DFT results

[TASK] V_O near the a-Al2O3/a-In3GaZn2O8 interface, 5.4 Å into the amorphous In3GaZn2O8 from interface 1, at a site bonded to 3 In + 1 Zn (remark: one site in one model; a metastable level in HSE06; the glass itself may hold the carrier; not converged with the cell's size; a charge may be bound only by the small cell; the same calculation in HSE06 missed its lab check): ε(+1/0) − E_VBM, a-In3GaZn2O8 = 1.61 eV
[HSE06] single oxygen vacancy with an added NH unit near the amorphous HfO2/amorphous In3GaZn2O8 heterointerface, 0.5 Å into the amorphous In3GaZn2O8 from interface 1 (remark: one site in one model; a metastable level; the glass itself may hold the carrier; the passivant doesn't stay bonded at the defect; this method missed its lab check): ε(+1/0) − E_VBM, a-In3GaZn2O8 = 0.38 eV